## beryllium arsenide Be₃As₂ (space group I-42d), temperature: 300, bands: hse06, carriers: electrons, doping: 19
AMSET without the carriers' screening of phonons (r²SCAN's bands fitted to HSE06's, with spin-orbit coupling) results
AMSET-calculated electron mobility μ_e at room temperature: 412 cm² V⁻¹ s⁻¹
second-best-axis μ_n at room temperature computed with AMSET: 533 cm² V⁻¹ s⁻¹
polar optical phonon (POP) fraction of intrinsic electron scattering at room temperature: 88 %
intrinsic electron–polar-phonon scattering rate at room temperature: 12.7 per ps
electron drift mobility μ computed using AMSET at a carrier density of 10¹⁹ cm⁻³ and 300 K: 157 cm² V⁻¹ s⁻¹
electrical conductivity at an electron concentration of 10¹⁹ cm⁻³ and 300 K (AMSET): 251 S/cm

## cesium copper niobium telluride Cs₂Cu₇Nb₃Te₁₂ (space group Imm2), temperature: 300, bands: hse06, carriers: electrons, doping: 19
AMSET without the carriers' screening of phonons (r²SCAN's bands fitted to HSE06's, with spin-orbit coupling) results
AMSET-calculated electron mobility μ_e at room temperature: 8 cm² V⁻¹ s⁻¹
second-best-axis μ_n at room temperature computed with AMSET: 8 cm² V⁻¹ s⁻¹
polar optical phonon (POP) fraction of intrinsic electron scattering at room temperature: 98 %
intrinsic electron–polar-phonon scattering rate at room temperature: 126.6 per ps
electron drift mobility μ computed using AMSET at a carrier density of 10¹⁹ cm⁻³ and 300 K: 7 cm² V⁻¹ s⁻¹
electrical conductivity at an electron concentration of 10¹⁹ cm⁻³ and 300 K (AMSET): 10 S/cm

## CdInAsS (space group R3m)
AMSET without the carriers' screening of phonons (r²SCAN's bands fitted to HSE06's, with spin-orbit coupling) results
AMSET-calculated electron mobility μ_e at room temperature: 1233 cm² V⁻¹ s⁻¹
maximum n-type power factor at room temperature (AMSET): 3.9 μW/(cm K²)
thermoelectric power from AMSET for 10¹⁹ electrons/cm³ at room temperature: -68 uV/K
zT_max (n-type, 300 K, assumed κ_lat): 0.11
second-best-axis μ_n at room temperature computed with AMSET: 1346 cm² V⁻¹ s⁻¹
intrinsic electron–polar-phonon scattering rate at room temperature: 14.2 per ps

## ordered Bi₂Te₂.₅S₀.₅ (space group R-3m), temperature: 300, bands: hse06, carriers: electrons, doping: 19
AMSET without the carriers' screening of phonons (r²SCAN's bands fitted to HSE06's, with spin-orbit coupling) results
AMSET-calculated electron mobility μ_e at room temperature: 185 cm² V⁻¹ s⁻¹
second-best-axis μ_n at room temperature computed with AMSET: 267 cm² V⁻¹ s⁻¹
polar optical phonon (POP) fraction of intrinsic electron scattering at room temperature: 93 %
intrinsic electron–polar-phonon scattering rate at room temperature: 39.8 per ps
electron drift mobility μ computed using AMSET at a carrier density of 10¹⁹ cm⁻³ and 300 K: 148 cm² V⁻¹ s⁻¹
electrical conductivity at an electron concentration of 10¹⁹ cm⁻³ and 300 K (AMSET): 238 S/cm

## GeSiBr (space group P-3m1), temperature: 300, bands: hse06, carriers: electrons, doping: 19
AMSET (r²SCAN's bands fitted to HSE06's, with spin-orbit coupling) results
AMSET-calculated electron mobility μ_e at room temperature: 591 cm² V⁻¹ s⁻¹
second-best-axis μ_n at room temperature computed with AMSET: 874 cm² V⁻¹ s⁻¹
polar optical phonon (POP) fraction of intrinsic electron scattering at room temperature: 94 %
intrinsic electron–polar-phonon scattering rate at room temperature: 17.8 per ps
electron drift mobility μ computed using AMSET at a carrier density of 10¹⁹ cm⁻³ and 300 K: 376 cm² V⁻¹ s⁻¹
electrical conductivity at an electron concentration of 10¹⁹ cm⁻³ and 300 K (AMSET): 603 S/cm

## Cu9Sc5Se12 (space group P31m), temperature: 300, bands: hse06, carriers: electrons, doping: 19
AMSET without the carriers' screening of phonons (r²SCAN's bands fitted to HSE06's, with spin-orbit coupling) results
AMSET-calculated electron mobility μ_e at room temperature: 31 cm² V⁻¹ s⁻¹
second-best-axis μ_n at room temperature computed with AMSET: 41 cm² V⁻¹ s⁻¹
polar optical phonon (POP) fraction of intrinsic electron scattering at room temperature: 92 %
intrinsic electron–polar-phonon scattering rate at room temperature: 62.7 per ps
electron drift mobility μ computed using AMSET at a carrier density of 10¹⁹ cm⁻³ and 300 K: 23 cm² V⁻¹ s⁻¹
electrical conductivity at an electron concentration of 10¹⁹ cm⁻³ and 300 K (AMSET): 37 S/cm

## calcium copper zinc phosphide Ca₃Cu₂Zn₂P₄ (space group P-3m1), temperature: 300, bands: hse06, carriers: electrons, doping: 19
AMSET without the carriers' screening of phonons (r²SCAN's bands fitted to HSE06's, with spin-orbit coupling) results
AMSET-calculated electron mobility μ_e at room temperature: 63 cm² V⁻¹ s⁻¹
second-best-axis μ_n at room temperature computed with AMSET: 69 cm² V⁻¹ s⁻¹
polar optical phonon (POP) fraction of intrinsic electron scattering at room temperature: 96 %
intrinsic electron–polar-phonon scattering rate at room temperature: 36.0 per ps
electron drift mobility μ computed using AMSET at a carrier density of 10¹⁹ cm⁻³ and 300 K: 42 cm² V⁻¹ s⁻¹
electrical conductivity at an electron concentration of 10¹⁹ cm⁻³ and 300 K (AMSET): 68 S/cm

## Li3Zr3TiNi4In3Pb (space group Cm), temperature: 300, bands: hse06, carriers: electrons, doping: 19
AMSET without the carriers' screening of phonons (r²SCAN's bands fitted to HSE06's, with spin-orbit coupling) results
AMSET-calculated electron mobility μ_e at room temperature: 110 cm² V⁻¹ s⁻¹
second-best-axis μ_n at room temperature computed with AMSET: 122 cm² V⁻¹ s⁻¹
polar optical phonon (POP) fraction of intrinsic electron scattering at room temperature: 94 %
intrinsic electron–polar-phonon scattering rate at room temperature: 18.6 per ps
electron drift mobility μ computed using AMSET at a carrier density of 10¹⁹ cm⁻³ and 300 K: 78 cm² V⁻¹ s⁻¹
electrical conductivity at an electron concentration of 10¹⁹ cm⁻³ and 300 K (AMSET): 125 S/cm

## ZB GaAs, temperature: 300, bands: hse06, carriers: electrons, doping: 18
AMSET (r²SCAN's bands fitted to HSE06's, without spin-orbit coupling) results
AMSET-calculated electron mobility μ_e at room temperature: 6008 cm² V⁻¹ s⁻¹
second-best-axis μ_n at room temperature computed with AMSET: 6008 cm² V⁻¹ s⁻¹
polar optical phonon (POP) fraction of intrinsic electron scattering at room temperature: 87 %
intrinsic electron–polar-phonon scattering rate at room temperature: 3.7 per ps
n-type mobility μ from AMSET (10¹⁸ carriers/cm³, 300 K): 2938 cm² V⁻¹ s⁻¹
σ (AMSET, n-type, 10¹⁸ cm⁻³, 300 K): 471 S/cm
experiment: electron mobility = 8800 cm²/(V s) (low-field)

## thallium silver cadmium telluride TlAgCd₂Te₄ (space group Pmn2₁), temperature: 300, bands: hse06, carriers: electrons, doping: 19
AMSET without the carriers' screening of phonons (r²SCAN's bands fitted to HSE06's, with spin-orbit coupling) results
AMSET-calculated electron mobility μ_e at room temperature: 1486 cm² V⁻¹ s⁻¹
second-best-axis μ_n at room temperature computed with AMSET: 1494 cm² V⁻¹ s⁻¹
polar optical phonon (POP) fraction of intrinsic electron scattering at room temperature: 97 %
intrinsic electron–polar-phonon scattering rate at room temperature: 15.7 per ps
electron drift mobility μ computed using AMSET at a carrier density of 10¹⁹ cm⁻³ and 300 K: 508 cm² V⁻¹ s⁻¹
electrical conductivity at an electron concentration of 10¹⁹ cm⁻³ and 300 K (AMSET): 814 S/cm

## indium gallium oxide InGaO₃ (space group R3c), temperature: 300, carriers: electrons, doping: 19
AMSET in r²SCAN with spin-orbit coupling results
AMSET-calculated electron mobility μ_e at room temperature: 317 cm² V⁻¹ s⁻¹
thermoelectric power from AMSET for 10¹⁹ electrons/cm³ at room temperature: -97 uV/K
maximum n-type power factor at room temperature (AMSET): 3.5 μW/(cm K²)
experiment: InGaO3 (C2/m): electron mobility = 19 cm²/(V s) (film, 1.9e+20 carriers per cm³, degenerate n-type)

## LaCo4Sn3Sb9 (space group R3)
AMSET without the carriers' screening of phonons (r²SCAN's bands fitted to HSE06's, with spin-orbit coupling) results
AMSET-calculated electron mobility μ_e at room temperature: 197 cm² V⁻¹ s⁻¹
maximum n-type power factor at room temperature (AMSET): 84.4 μW/(cm K²)
thermoelectric power from AMSET for 10¹⁹ electrons/cm³ at room temperature: -346 uV/K
zT_max (n-type, 300 K, assumed κ_lat): 1.07
second-best-axis μ_n at room temperature computed with AMSET: 186 cm² V⁻¹ s⁻¹
intrinsic electron–polar-phonon scattering rate at room temperature: 17.4 per ps

## Cd₄In₆Sb₁₂Te (space group I-43m), temperature: 300, bands: hse06, carriers: electrons, doping: 19
AMSET without the carriers' screening of phonons (r²SCAN's bands fitted to HSE06's, with spin-orbit coupling) results
AMSET-calculated electron mobility μ_e at room temperature: 104 cm² V⁻¹ s⁻¹
second-best-axis μ_n at room temperature computed with AMSET: 104 cm² V⁻¹ s⁻¹
polar optical phonon (POP) fraction of intrinsic electron scattering at room temperature: 82 %
intrinsic electron–polar-phonon scattering rate at room temperature: 14.2 per ps
electron drift mobility μ computed using AMSET at a carrier density of 10¹⁹ cm⁻³ and 300 K: 59 cm² V⁻¹ s⁻¹
electrical conductivity at an electron concentration of 10¹⁹ cm⁻³ and 300 K (AMSET): 94 S/cm

## KGeSb (space group Pnma)
AMSET without the carriers' screening of phonons (r²SCAN's bands fitted to HSE06's, with spin-orbit coupling) results
AMSET-calculated electron mobility μ_e at room temperature: 55 cm² V⁻¹ s⁻¹
maximum n-type power factor at room temperature (AMSET): 31.0 μW/(cm K²)
thermoelectric power from AMSET for 10¹⁹ electrons/cm³ at room temperature: -419 uV/K
zT_max (n-type, 300 K, assumed κ_lat): 0.65
second-best-axis μ_n at room temperature computed with AMSET: 1 cm² V⁻¹ s⁻¹
intrinsic electron–polar-phonon scattering rate at room temperature: 78.5 per ps

## InSnAsSe (space group R3m), temperature: 300, bands: hse06, carriers: electrons, doping: 19
AMSET without the carriers' screening of phonons (r²SCAN's bands fitted to HSE06's, with spin-orbit coupling) results
AMSET-calculated electron mobility μ_e at room temperature: 286 cm² V⁻¹ s⁻¹
second-best-axis μ_n at room temperature computed with AMSET: 262 cm² V⁻¹ s⁻¹
polar optical phonon (POP) fraction of intrinsic electron scattering at room temperature: 86 %
intrinsic electron–polar-phonon scattering rate at room temperature: 18.2 per ps
electron drift mobility μ computed using AMSET at a carrier density of 10¹⁹ cm⁻³ and 300 K: 163 cm² V⁻¹ s⁻¹
electrical conductivity at an electron concentration of 10¹⁹ cm⁻³ and 300 K (AMSET): 261 S/cm

## ordered Mg₀.₅Hg₀.₅Te (space group R3m)
AMSET without the carriers' screening of phonons (r²SCAN's bands fitted to HSE06's, with spin-orbit coupling) results
AMSET-calculated electron mobility μ_e at room temperature: 607 cm² V⁻¹ s⁻¹
maximum n-type power factor at room temperature (AMSET): 2.6 μW/(cm K²)
thermoelectric power from AMSET for 10¹⁹ electrons/cm³ at room temperature: -62 uV/K
zT_max (n-type, 300 K, assumed κ_lat): 0.07
second-best-axis μ_n at room temperature computed with AMSET: 719 cm² V⁻¹ s⁻¹
intrinsic electron–polar-phonon scattering rate at room temperature: 32.9 per ps

## ordered In₀.₅Ga₁.₅O₃ (space group R-3), temperature: 300, bands: hse06, carriers: electrons, doping: 19
AMSET (r²SCAN's bands fitted to HSE06's, with spin-orbit coupling) results
AMSET-calculated electron mobility μ_e at room temperature: 335 cm² V⁻¹ s⁻¹
second-best-axis μ_n at room temperature computed with AMSET: 342 cm² V⁻¹ s⁻¹
polar optical phonon (POP) fraction of intrinsic electron scattering at room temperature: 95 %
intrinsic electron–polar-phonon scattering rate at room temperature: 20.2 per ps
electron drift mobility μ computed using AMSET at a carrier density of 10¹⁹ cm⁻³ and 300 K: 210 cm² V⁻¹ s⁻¹
electrical conductivity at an electron concentration of 10¹⁹ cm⁻³ and 300 K (AMSET): 336 S/cm

## Zn₄SiO₆ (space group P3), temperature: 300, bands: hse06, carriers: electrons, doping: 19
AMSET (r²SCAN's bands fitted to HSE06's, without spin-orbit coupling) results
AMSET-calculated electron mobility μ_e at room temperature: 60 cm² V⁻¹ s⁻¹
second-best-axis μ_n at room temperature computed with AMSET: 60 cm² V⁻¹ s⁻¹
polar optical phonon (POP) fraction of intrinsic electron scattering at room temperature: 87 %
intrinsic electron–polar-phonon scattering rate at room temperature: 71.6 per ps
electron drift mobility μ computed using AMSET at a carrier density of 10¹⁹ cm⁻³ and 300 K: 73 cm² V⁻¹ s⁻¹
electrical conductivity at an electron concentration of 10¹⁹ cm⁻³ and 300 K (AMSET): 117 S/cm

## GeO2 (space group I41/amd), temperature: 300, bands: hse06, carriers: electrons, doping: 19
AMSET (r²SCAN's bands fitted to HSE06's, with spin-orbit coupling) results
AMSET-calculated electron mobility μ_e at room temperature: 349 cm² V⁻¹ s⁻¹
second-best-axis μ_n at room temperature computed with AMSET: 359 cm² V⁻¹ s⁻¹
polar optical phonon (POP) fraction of intrinsic electron scattering at room temperature: 86 %
intrinsic electron–polar-phonon scattering rate at room temperature: 14.3 per ps
electron drift mobility μ computed using AMSET at a carrier density of 10¹⁹ cm⁻³ and 300 K: 160 cm² V⁻¹ s⁻¹
electrical conductivity at an electron concentration of 10¹⁹ cm⁻³ and 300 K (AMSET): 257 S/cm

## mercury telluride HgTe₆ (space group C2)
AMSET without the carriers' screening of phonons (r²SCAN's bands fitted to HSE06's, with spin-orbit coupling) results
AMSET-calculated electron mobility μ_e at room temperature: 58 cm² V⁻¹ s⁻¹
maximum n-type power factor at room temperature (AMSET): 16.8 μW/(cm K²)
thermoelectric power from AMSET for 10¹⁹ electrons/cm³ at room temperature: -273 uV/K
zT_max (n-type, 300 K, assumed κ_lat): 0.29
second-best-axis μ_n at room temperature computed with AMSET: 72 cm² V⁻¹ s⁻¹
intrinsic electron–polar-phonon scattering rate at room temperature: 34.4 per ps

## ScSiSe₃ (space group R-3), temperature: 300, bands: hse06, carriers: electrons, doping: 19
AMSET without the carriers' screening of phonons (r²SCAN's bands fitted to HSE06's, with spin-orbit coupling) results
AMSET-calculated electron mobility μ_e at room temperature: 38 cm² V⁻¹ s⁻¹
second-best-axis μ_n at room temperature computed with AMSET: 57 cm² V⁻¹ s⁻¹
polar optical phonon (POP) fraction of intrinsic electron scattering at room temperature: 97 %
intrinsic electron–polar-phonon scattering rate at room temperature: 56.2 per ps
electron drift mobility μ computed using AMSET at a carrier density of 10¹⁹ cm⁻³ and 300 K: 19 cm² V⁻¹ s⁻¹
electrical conductivity at an electron concentration of 10¹⁹ cm⁻³ and 300 K (AMSET): 31 S/cm

## Sn₂SbTe₂ (space group R3m), temperature: 300, bands: hse06, carriers: electrons, doping: 19
AMSET without the carriers' screening of phonons (r²SCAN's bands fitted to HSE06's, with spin-orbit coupling) results
AMSET-calculated electron mobility μ_e at room temperature: 595 cm² V⁻¹ s⁻¹
second-best-axis μ_n at room temperature computed with AMSET: 602 cm² V⁻¹ s⁻¹
polar optical phonon (POP) fraction of intrinsic electron scattering at room temperature: 71 %
intrinsic electron–polar-phonon scattering rate at room temperature: 13.6 per ps
electron drift mobility μ computed using AMSET at a carrier density of 10¹⁹ cm⁻³ and 300 K: 551 cm² V⁻¹ s⁻¹
electrical conductivity at an electron concentration of 10¹⁹ cm⁻³ and 300 K (AMSET): 885 S/cm

## InGeAsSe (space group R3m), temperature: 300, bands: hse06, carriers: electrons, doping: 19
AMSET without the carriers' screening of phonons (r²SCAN's bands fitted to HSE06's, with spin-orbit coupling) results
AMSET-calculated electron mobility μ_e at room temperature: 473 cm² V⁻¹ s⁻¹
second-best-axis μ_n at room temperature computed with AMSET: 467 cm² V⁻¹ s⁻¹
polar optical phonon (POP) fraction of intrinsic electron scattering at room temperature: 89 %
intrinsic electron–polar-phonon scattering rate at room temperature: 13.0 per ps
electron drift mobility μ computed using AMSET at a carrier density of 10¹⁹ cm⁻³ and 300 K: 225 cm² V⁻¹ s⁻¹
electrical conductivity at an electron concentration of 10¹⁹ cm⁻³ and 300 K (AMSET): 360 S/cm

## hafnium cobalt copper antimonide Hf₃Co₂Cu₂Sb₄ (space group P-4m2), temperature: 300, bands: hse06, carriers: electrons, doping: 19
AMSET without the carriers' screening of phonons (r²SCAN's bands fitted to HSE06's, with spin-orbit coupling) results
AMSET-calculated electron mobility μ_e at room temperature: 318 cm² V⁻¹ s⁻¹
second-best-axis μ_n at room temperature computed with AMSET: 461 cm² V⁻¹ s⁻¹
polar optical phonon (POP) fraction of intrinsic electron scattering at room temperature: 99 %
intrinsic electron–polar-phonon scattering rate at room temperature: 11.1 per ps
electron drift mobility μ computed using AMSET at a carrier density of 10¹⁹ cm⁻³ and 300 K: 162 cm² V⁻¹ s⁻¹
electrical conductivity at an electron concentration of 10¹⁹ cm⁻³ and 300 K (AMSET): 260 S/cm

## Sc₂TeSe₂ (space group Immm)
AMSET without the carriers' screening of phonons (r²SCAN's bands fitted to HSE06's, with spin-orbit coupling) results
AMSET-calculated electron mobility μ_e at room temperature: 73 cm² V⁻¹ s⁻¹
maximum n-type power factor at room temperature (AMSET): 11.6 μW/(cm K²)
thermoelectric power from AMSET for 10¹⁹ electrons/cm³ at room temperature: -292 uV/K
zT_max (n-type, 300 K, assumed κ_lat): 0.28
second-best-axis μ_n at room temperature computed with AMSET: 68 cm² V⁻¹ s⁻¹
intrinsic electron–polar-phonon scattering rate at room temperature: 51.8 per ps

## Ge3O3N2 (space group Cmc21), temperature: 300, bands: hse06, carriers: electrons, doping: 19
AMSET (r²SCAN's bands fitted to HSE06's, with spin-orbit coupling) results
AMSET-calculated electron mobility μ_e at room temperature: 131 cm² V⁻¹ s⁻¹
second-best-axis μ_n at room temperature computed with AMSET: 136 cm² V⁻¹ s⁻¹
polar optical phonon (POP) fraction of intrinsic electron scattering at room temperature: 94 %
intrinsic electron–polar-phonon scattering rate at room temperature: 34.5 per ps
electron drift mobility μ computed using AMSET at a carrier density of 10¹⁹ cm⁻³ and 300 K: 80 cm² V⁻¹ s⁻¹
electrical conductivity at an electron concentration of 10¹⁹ cm⁻³ and 300 K (AMSET): 129 S/cm

## sodium indium telluride NaInTe₂ (space group I-42d), temperature: 300, bands: hse06, carriers: electrons, doping: 19
AMSET without the carriers' screening of phonons (r²SCAN's bands fitted to HSE06's, with spin-orbit coupling) results
AMSET-calculated electron mobility μ_e at room temperature: 108 cm² V⁻¹ s⁻¹
second-best-axis μ_n at room temperature computed with AMSET: 109 cm² V⁻¹ s⁻¹
polar optical phonon (POP) fraction of intrinsic electron scattering at room temperature: 91 %
intrinsic electron–polar-phonon scattering rate at room temperature: 64.1 per ps
electron drift mobility μ computed using AMSET at a carrier density of 10¹⁹ cm⁻³ and 300 K: 73 cm² V⁻¹ s⁻¹
electrical conductivity at an electron concentration of 10¹⁹ cm⁻³ and 300 K (AMSET): 117 S/cm

## indium sulfide In₂S₃ (space group R-3c)
AMSET without the carriers' screening of phonons (r²SCAN's bands fitted to HSE06's, with spin-orbit coupling) results
AMSET-calculated electron mobility μ_e at room temperature: 478 cm² V⁻¹ s⁻¹
maximum n-type power factor at room temperature (AMSET): 2.2 μW/(cm K²)
thermoelectric power from AMSET for 10¹⁹ electrons/cm³ at room temperature: -70 uV/K
zT_max (n-type, 300 K, assumed κ_lat): 0.06
second-best-axis μ_n at room temperature computed with AMSET: 479 cm² V⁻¹ s⁻¹
intrinsic electron–polar-phonon scattering rate at room temperature: 31.0 per ps
experiment: In2S3 (I41/amd): electron mobility = 17.6 cm²/(V s)

## CsGaGe₂₈P₄ (space group F-43m), temperature: 300, bands: hse06, carriers: electrons, doping: 19
AMSET without the carriers' screening of phonons (r²SCAN's bands fitted to HSE06's, with spin-orbit coupling) results
AMSET-calculated electron mobility μ_e at room temperature: 872 cm² V⁻¹ s⁻¹
second-best-axis μ_n at room temperature computed with AMSET: 872 cm² V⁻¹ s⁻¹
polar optical phonon (POP) fraction of intrinsic electron scattering at room temperature: 96 %
intrinsic electron–polar-phonon scattering rate at room temperature: 9.9 per ps
electron drift mobility μ computed using AMSET at a carrier density of 10¹⁹ cm⁻³ and 300 K: 454 cm² V⁻¹ s⁻¹
electrical conductivity at an electron concentration of 10¹⁹ cm⁻³ and 300 K (AMSET): 727 S/cm

## magnesium boride MgB₄ (space group Pnma), temperature: 300, bands: hse06, carriers: electrons, doping: 19
AMSET (r²SCAN's bands fitted to HSE06's, without spin-orbit coupling) results
AMSET-calculated electron mobility μ_e at room temperature: 88 cm² V⁻¹ s⁻¹
second-best-axis μ_n at room temperature computed with AMSET: 93 cm² V⁻¹ s⁻¹
polar optical phonon (POP) fraction of intrinsic electron scattering at room temperature: 97 %
intrinsic electron–polar-phonon scattering rate at room temperature: 41.3 per ps
electron drift mobility μ computed using AMSET at a carrier density of 10¹⁹ cm⁻³ and 300 K: 85 cm² V⁻¹ s⁻¹
electrical conductivity at an electron concentration of 10¹⁹ cm⁻³ and 300 K (AMSET): 136 S/cm

## marcasite-type OsSb₂, temperature: 300, bands: hse06, carriers: electrons, doping: 19
AMSET without the carriers' screening of phonons (r²SCAN's bands fitted to HSE06's, with spin-orbit coupling) results
AMSET-calculated electron mobility μ_e at room temperature: 88 cm² V⁻¹ s⁻¹
second-best-axis μ_n at room temperature computed with AMSET: 109 cm² V⁻¹ s⁻¹
polar optical phonon (POP) fraction of intrinsic electron scattering at room temperature: 98 %
intrinsic electron–polar-phonon scattering rate at room temperature: 31.8 per ps
electron drift mobility μ computed using AMSET at a carrier density of 10¹⁹ cm⁻³ and 300 K: 68 cm² V⁻¹ s⁻¹
electrical conductivity at an electron concentration of 10¹⁹ cm⁻³ and 300 K (AMSET): 109 S/cm

## AlSb (space group F-43m), temperature: 300, bands: hse06, carriers: electrons, doping: 19
AMSET (r²SCAN's bands fitted to HSE06's, with spin-orbit coupling) results
AMSET-calculated electron mobility μ_e at room temperature: 422 cm² V⁻¹ s⁻¹
second-best-axis μ_n at room temperature computed with AMSET: 422 cm² V⁻¹ s⁻¹
polar optical phonon (POP) fraction of intrinsic electron scattering at room temperature: 56 %
intrinsic electron–polar-phonon scattering rate at room temperature: 6.7 per ps
electron drift mobility μ computed using AMSET at a carrier density of 10¹⁹ cm⁻³ and 300 K: 194 cm² V⁻¹ s⁻¹
electrical conductivity at an electron concentration of 10¹⁹ cm⁻³ and 300 K (AMSET): 310 S/cm
experiment: electron mobility = 200 cm²/(V s) (ZnS type)